We ran r²SCAN+rVV10 and r²SCAN on rubidium calcium tribromide (RbCaBr3) (space group Pnma, #62) and found that its conduction-band Fröhlich electron–phonon coupling constant is 3.02, its binding energy of the electron polaron is 65 meV, its polaron effective mass m*_p (electron) is 0.65 m₀ and its average LO phonon energy is 21 meV.

We ran r²SCAN + SOC on the copper zirconium sulfide Cu2ZrS3 (space group C2/m, #12) (remark: The undoped crystal's own electrons and holes change the coefficient by 10 μV/K or more up to 10¹⁸ per cm³ at 600 K and up to 10¹⁹ at 900 K, and the second set's often at heavier doping and lower temperature too. Those values, of which some even have their sign reversed, hang on the gap, and on giving electrons and holes the same relaxation time. r2SCAN usually makes a gap too narrow. HSE06 gives these bands a gap of 1.39 eV) and found that its intrinsic carrier density at 600 K is 2.4e+17 cm^-3 and its intrinsic carrier density at 900 K is 4.4e+18 cm^-3.

When CuCo3P4O16 (space group Pm, #6) (for T = 300 K) is calculated with r²SCAN+U, the v_median of heat carriers along the axis of largest κ is 2.5 km s⁻¹ and the median heat-carrier lifetime in the most thermally conductive direction is 3.4 ps.

We ran r²SCAN+rVV10 on Mn2TiTe6 (space group C2/m) (remark: without LO-TO splitting) and found that its maximum zone-center phonon frequency (no LO-TO splitting) is 246 1/cm.